With r²SCAN, we obtain for W3SiN6 in P-31m a volume of 11 Å³/atom.